Calculated properties

With r2SCAN+rVV10//rev-vdW-DF2, we obtain for SiClI2(ads) → SiClI(ads) + I(ads) on tetragonal MoSi2(110) (Mo/Si termination) (remark: not checked against measurements) a reaction energy with each species adsorbed separately of 0.17 eV.
With DFT-r2SCAN, we obtain for an In atom (neighbours O at 2.07, 2.07, 2.15, 2.16 and 2.29 Å; nearest metal Ga at 2.91 Å; 2.43 Å from the defect) at an O vacancy (charge +1; the missing O was bonded to 3 In; nearest metals In at 2.1 Å, In at 2.3 Å, In at 2.4 Å, Ga at 3.6 Å and Zn at 3.7 Å) in a-InGaZnO4 at a low density of 5.53 g/cm³ (remark: not checked against measurements; a learned potential made the glass; this method's Ga and In couplings were 30 to 70% too small in two measured radicals; the isotropic part lacks core polarization; this form is never the stable one in HSE06) an isotropic hyperfine parameter a for In-115 of 131 MHz, a ¹¹⁵In hyperfine coupling tensor principal component (smallest in magnitude) of 126 MHz, a ¹¹⁵In hyperfine interaction along the principal axis of second-strongest coupling of 128 MHz and a principal value of A(¹¹⁵In) with the largest magnitude of 139 MHz.
Calculations on RuO4 adsorbed on a full inhibitor layer of butylamine (bound by BuNH2 → C4H10N* + ½ H2; 5.6 per nm²) on bare TiN(100) (1.78 nm² cell) with optB88-vdW//r2SCAN+rVV10 (remark: not checked against measurements) yield an E_ads of the molecule (negative = bound) of -2.16 eV.
Calculations on substitutional Br on the O site in m-hafnium oxide (O site surrounded by 3 Hf atoms averaging 2.08 Å away, m_tot(q = +3) = 0 μB, m_tot(q = +2) = 1 μB) with DD-r2SCAN (remark: it has rearranged away from the named sites; a lower electronic state was found; one charge is never the lowest (negative U); such values missed their lab check) yield a Franck–Condon shift d_FC in charge state +3, from the geometry of charge state +2 of 2.16 eV, a S (q = +3, from the q = +2 geometry) of 77, a ħΩ (charge +3, +3/+2 configuration coordinate) of 25 meV, a Franck–Condon shift d_FC in charge state +2, from the geometry of charge state +3 of 3.13 eV, a S (q = +2, from the q = +3 geometry) of 140 and a ħΩ (charge +2, +3/+2 configuration coordinate) of 21 meV.
With DFT-HSE06, we obtain for substitutional As on the Pb site in tetragonal lead titanate a distance between As and its nearest neighbor O in the +1 charge state of 1.93 Å, an As dopant offset from the lattice site at q = +1 of 0.64 Å, a distance between As and its nearest neighbor O in the 0 charge state of 1.92 Å and an As dopant offset from the lattice site at q = 0 of 0.64 Å.
Calculations on an O vacancy holding two H in amorphous In-Ga oxide (In:Ga = 1:5) with HISS (remark: a learned potential made the glass; not checked against measurements) yield a std. dev. of ΔE_r per H over sites, vacancy filled from H2 gas, charge 0 when empty and 0 when filled, Fermi level at the conduction band minimum of 0.13 eV and a std. dev. of ΔE_r per H over sites, vacancy filled from H2 gas, charge +2 when empty and 0 when filled, Fermi level at the conduction band minimum of 0.39 eV.
With HSE06+rVV10 on r2SCAN+rVV10 geometries, we obtain for Ti single atom on defective free-standing 1H-WS2 monolayer with a seven-atom vacancy (1 W + its 6 S neighbours) (remark: not checked against measurements; the empty opening is metastable; leaving the opening costs more) an energy barrier for passing through the monolayer from the landing site of 0.01 eV.
With r2SCAN+rVV10 on r2SCAN geometries, we obtain for the recoil ejection of O from the surface of α-cristobalite SiO2(101) at a coverage of 4.9 F/nm² (kick 50° from the outward normal at a random open azimuth to the O atom, which has 2 O-Si bonds to the surface and lies 1.42 Å below the highest atom, 1.63 nm² cell at 0 K) (remark: not checked against measurements) an energy to remove a neutral O atom to infinity without relaxation of 9.56 eV.
Calculations on a pair of neutral Co and Xe atoms in vacuum (lowest electronic state found, relative to the separated-atom limit) with scalar-relativistic ωB97M-V (remark: not checked against measurements) yield an interatomic potential energy U(r) at r = 1.3 Å of 43.83 eV, an interatomic potential energy U(r) at r = 1.4 Å of 28.72 eV, an interatomic potential energy U(r) at r = 1.5 Å of 18.91 eV, an interatomic potential energy U(r) at r = 1.6 Å of 12.48 eV, an interatomic potential energy U(r) at r = 1.8 Å of 5.549 eV and an interatomic potential energy U(r) at r = 2 Å of 2.690 eV.
Calculations on F at an interstitial site paired with O at an interstitial site in 4H-silicon carbide (polytype 4H, defect charge -1, C position with 4-fold Si coordination at 1.88-1.90 Å) with DFT-r2SCAN (remark: such values missed their lab check) yield a C 1s E_B(defective) − E_B(pristine) in the initial-state picture for an atom 1.6 Å from the defect centre of 0.24 eV, an initial-state chemical shift of the C 1s binding energy with respect to the defect-free host, averaged over 2 atoms located 2.4 Å from the center of the defect of -0.80 eV, an initial-state C 1s ΔBE referenced to the defect-free host (1 atom, distance to defect center 2.9 Å, algebraic minimum over 2 nonequivalent sites at that distance) of -0.83 eV, an initial-state C 1s core-level binding energy shift relative to the pristine crystal, averaged over 2 atoms at 2.9 Å from the defect center (higher value of 2 inequivalent site types at that distance) of -0.48 eV, a C 1s E_B(defective) − E_B(pristine) in the initial-state picture for an atom 3.5 Å from the defect centre of -0.56 eV and a C 1s E_B(defective) − E_B(pristine) in the initial-state picture for an atom 3.6 Å from the defect centre of -0.34 eV.
With harmonic transition-state theory on RPBE//rev-vdW-DF2, we obtain for the dissociation of adsorbed CH3CH(CH3)C(CH3)CH3 into adsorbed CH3C(CH3)C(CH3)CH3 and adsorbed H on the Ru/Si-terminated (110) surface of CsCl-type RuSi a lg(k_fwd/s⁻¹) at 200 °C of 11.8, a lg(k_fwd/s⁻¹) at 300 °C of 12.1, a lg(k_fwd/s⁻¹) at 400 °C of 12.4 and a log10(k_rev/s⁻¹) at 300 °C, per site at unit coverages of 13.1.
Calculations on substitutional W on the Ti site in rutile titanium dioxide (charge +1, spin 1/2, about D2h symmetry, nucleus: W with 6 O at 1.91 to 1.98 Å, part of the defect and with the most spin) with DFT-HSE06 (remark: transition-metal guests' couplings missed their lab check; the orbital term is left out, and may be large; the isotropic part lacks core polarization; in a test radical the isotropic part was over 25% off the all-electron value) yield an axial hyperfine parameter b for ¹⁸³W (with A∥ = a + 2b) of -30.2 MHz.
Calculations on substitutional Cu on the Zn site paired with substitutional Sn on the Zn site in zincite (zinc oxide) (charge +1, atom: Sn with 4 O at 1.95 to 2.04 Å, part of the defect) with DFT-r2SCAN yield a ground-state Bader charge of Sn of 2.31 e.
With HSE06-D3(BJ)//r2SCAN+rVV10, we obtain for the reaction OctSH → C8H17S* + H* (by S-H scission, opening one of the surface's Si-N bonds; OctSH = 1-octanethiol) on amorphous Si3N4 film surface with NH2 and NH site densities of 4.3 and 4.3 nm⁻², respectively (simulation cell cross-section 2.33 nm²) (remark: r2SCAN+rVV10 missed its lab check on barriers; its edge-sharing tetrahedra may be unusually reactive; one patch of a glass that a learned potential made; the slab has a lower form) an energy barrier with respect to the adsorbed state of 1.03 eV and a TS energy relative to separated reactants of -0.17 eV.
With DFT-HSE06, we obtain for oxygen vacancy with incorporated sulfur near the interface between amorphous HfO2 and the amorphous InGaZnO4 beneath it (d_int = 0.8 Å (in a-InGaZnO4, from interface #1)) (remark: one site in one model; this method missed its lab check) an isotropic HFCC (33S) of the atom with the largest spin population, charge state +1 of 95.1 MHz.
Calculations on MoOCl3 adsorbed on Mo/N-terminated β-Mo2N(001) with rev-vdW-DF2 (remark: this method missed its lab check on binding energies) yield a harmonic Gibbs free energy of adsorption at 10 Pa and 200 °C of -4.05 eV, a harmonic Gibbs free energy of adsorption at 10 Pa and 300 °C of -3.73 eV and a harmonic Gibbs free energy of adsorption at 10 Pa and 400 °C of -3.41 eV.